Simulation summary

CH3I(ads) on Mo3Si(110) with Si termination | detailed balance with unit sticking on optB88-vdW//rev-vdW-DF2 (remark: the same calculation in rev-vdW-DF2 missed its lab check on binding energies) | log10 k_des (s⁻¹) at 200 °C: 7.6 | log10 k_des (s⁻¹) at 300 °C: 8.9 | log10 k_des (s⁻¹) at 400 °C: 9.7
RhCp(CO)2 adsorbed on Rh(211) | detailed balance with unit sticking on optB88-vdW//rev-vdW-DF2 (remark: the same calculation in rev-vdW-DF2 missed its lab check on binding energies; a bond is so stretched that an adsorbate may be little more than its pieces) | log10 k_des (s⁻¹) at 200 °C: -31.0 | log10 k_des (s⁻¹) at 300 °C: -22.3 | log10 k_des (s⁻¹) at 400 °C: -16.3
Al(acac)(CH3)2 on the Ni(111) surface, acac: acetylacetonate | detailed balance with unit sticking on r2SCAN+rVV10//rev-vdW-DF2 (remark: the same calculation in rev-vdW-DF2 missed its lab check on binding energies; some starts fell apart, so it may be short-lived) | log10 k_des (s⁻¹) at 200 °C: -0.1 | log10 k_des (s⁻¹) at 300 °C: 3.4 | log10 k_des (s⁻¹) at 400 °C: 5.9
F adatom on Al/Co-terminated CoAl(110) | detailed balance with unit sticking on r2SCAN+rVV10//rev-vdW-DF2 (remark: the same calculation in rev-vdW-DF2 missed its lab check on binding energies; the slab's lower magnetic state isn't used) | log10 k_des (s⁻¹) at 200 °C: -34.9 | log10 k_des (s⁻¹) at 300 °C: -26.3 | log10 k_des (s⁻¹) at 400 °C: -20.3
Cu(111) with adsorbed SiH3OC(CH3)(CHC(CH3)(O)) | detailed balance with unit sticking on r2SCAN+rVV10//rev-vdW-DF2 (remark: the same calculation in rev-vdW-DF2 missed its lab check on binding energies; a lower, chelated state may have been missed; some starts fell apart, so it may be short-lived) | log10 k_des (s⁻¹) at 200 °C: 3.9 | log10 k_des (s⁻¹) at 300 °C: 6.2 | log10 k_des (s⁻¹) at 400 °C: 7.8
CH3CHCH2(ads) on RhAl(110) with Al/Rh termination | detailed balance with unit sticking on r2SCAN+rVV10//rev-vdW-DF2 (remark: the same calculation in rev-vdW-DF2 missed its lab check on binding energies) | log10 k_des (s⁻¹) at 200 °C: 5.1 | log10 k_des (s⁻¹) at 300 °C: 7.2 | log10 k_des (s⁻¹) at 400 °C: 8.6
HCOOH adsorbed on Ir(211) | detailed balance with unit sticking on optB88-vdW//rev-vdW-DF2 (remark: the same calculation in rev-vdW-DF2 missed its lab check on binding energies) | log10 k_des (s⁻¹) at 200 °C: 5.0 | log10 k_des (s⁻¹) at 300 °C: 7.0 | log10 k_des (s⁻¹) at 400 °C: 8.3
AlH2Br(ads) on Al3Ti(110) with Al termination | detailed balance with unit sticking on r2SCAN+rVV10//rev-vdW-DF2 (remark: the same calculation in rev-vdW-DF2 missed its lab check on binding energies) | log10 k_des (s⁻¹) at 200 °C: -5.4 | log10 k_des (s⁻¹) at 300 °C: -1.5 | log10 k_des (s⁻¹) at 400 °C: 1.2